PET-OMat-S (machine-learned potential) gives neutral V(Si) in orthorhombic Co2PuSi2 [Fmmm, No. 69] (30-atom cell, from the pure elements) a ΔE_f of 3.65 eV.

DFT-PBEsol gives a neutral Co vacancy in CoNi3Cu4 [Cmm2] (32-atom cell, from the pure elements) a ΔE_f of 1.01 eV.

hybrid DFT (HSE06) predicts that neutral H(i) in monoclinic Pd2CsF5 [C2/c, No. 15] (32-atom cell, from the pure elements) (remark: doubtful: it includes the strain energy of another functional's geometry) has a ΔE_f of -4.20 eV.

DFT (r2SCAN) predicts that a neutral Al vacancy (site 4 of 4) in NbMoPt2Al4 [Pmm2] (32-atom cell, from the pure elements) has a ΔE_f of 1.87 eV.